Q: What does r2SCAN+rVV10 give for P42/mnm RuO2(101) on P-3m1 Nd2O2Se(0001), fit 2?
A: The minimum distance across the interface d_min is 1.98 angstrom and the dipole-induced potential shift at the interface is 1.46 eV.

Q: What does r2SCAN+rVV10 give for a film of cubic Li (110) on cubic PtAl (110), lattice match 3?
A: The work per unit area to separate the interface into two free surfaces is 2.68 J/m^2, the minimum distance across the interface d_min is 2.47 angstrom and the ΔΦ (Li relative to PtAl) is -1.51 eV.

Q: What does r2SCAN+rVV10 give for a film of orthorhombic Au2O3 (100) on hexagonal MoSe2 (0001)?
A: The work per unit area to separate the interface into two free surfaces is 0.478 J/m^2, the minimum distance across the interface d_min is 2.48 angstrom and the dipole-induced potential shift at the interface is 1.14 eV.

Task: estimate the r2SCAN+rVV10 result for a film of cubic ScPd3 (111) on rhombohedral NaBiO3 (0001) (remark: this method failed a lab check: work of separation).
Answer: work per unit area to separate the interface into two free surfaces 3.40 J/m^2

Task: estimate the r2SCAN+rVV10 result for P21/m Ir4Si5(001) on P4/nmm InBi(001).
Answer: work per unit area to separate the interface into two free surfaces 1.44 J/m^2, minimum distance across the interface d_min 2.64 angstrom and ΔΦ (Ir4Si5 relative to InBi) 0.270 eV

Task: estimate the r2SCAN+rVV10 result for a film of tetragonal ZnSnAs2 (100) on hexagonal CuAlO2 (10-10).
Answer: work per unit area to separate the interface into two free surfaces 0.667 J/m^2, minimum distance across the interface d_min 2.18 angstrom and dipole-induced potential shift at the interface 0.308 eV

Q: What does r2SCAN+rVV10 give for a film of hexagonal MgB2 (0001) on cubic Pt (111), lattice match 2?
A: The work per unit area to separate the interface into two free surfaces is 4.64 J/m^2, the minimum distance across the interface d_min is 2.08 angstrom and the ΔΦ (MgB2 relative to Pt) is 0.0115 eV.

Q: What does r2SCAN+rVV10 with HSE06 band edges give for a hexagonal Er (0001)/monoclinic Y2Si2O7 (010) Schottky contact (remark: this method failed a lab check: a barrier's change between two metals on one substrate; 4f levels left out)?
A: The n-type SBH is 1.76 eV and the p-type SBH is 4.86 eV.

Q: What does r2SCAN+rVV10 give for a film of tetragonal NbPd3 (101) on monoclinic TaON (100) (remark: this method failed a lab check: work of separation)?
A: The work per unit area to separate the interface into two free surfaces is 2.48 J/m^2.

Task: estimate the r2SCAN result for CoZn3 (P63/mmc, #194).
Answer: formation energy -0.01 eV atom⁻¹

Q: What does r2SCAN give for the (10-17) facet of CrTiN2 (R-3m, #166)?
A: The vacuum work function is 3.54 eV.

Q: What does r2SCAN+rVV10 give for a film of cubic Co2FeGa (110) on cubic Co2FeAl (110)?
A: The work per unit area to separate the interface into two free surfaces is 5.39 J/m^2, the minimum distance across the interface d_min is 2.45 angstrom and the ΔΦ (Co2FeGa relative to Co2FeAl) is -0.131 eV.

Q: What does r2SCAN+rVV10 with HSE06 band edges give for a rhombohedral CaSnO3 (01-12)/tetragonal CuGaSe2 (101) heterostructure?
A: The ΔEv (CaSnO3 relative to CuGaSe2) is -3.01 eV and the ΔEc (CaSnO3 relative to CuGaSe2) is 0.428 eV.

Task: estimate the HSE06 + SOC result for the MgS–AlGaAs (68.75% Al) heterointerface grown on Ge(110).
Answer: ΔEv (MgS relative to Al0.6875Ga0.3125As) -2.49 eV, computed bandgap of MgS 4.53 eV and computed bandgap of Al0.6875Ga0.3125As 1.95 eV

Q: What does r2SCAN give for Tc3Rh/a-ZrO2 (remark: a learned potential made the glass)?
A: The metal work function after separation from the dielectric is 4.37 eV and the ideal work of separation with unrelaxed surfaces is 2.37 J/m^2.

Q: What does r2SCAN+rVV10 give for a film of tetragonal MoO2 (001) on tetragonal Sr4P2O (001) (remark: this method failed a lab check: work of separation)?
A: The work per unit area to separate the interface into two free surfaces is 2.32 J/m^2.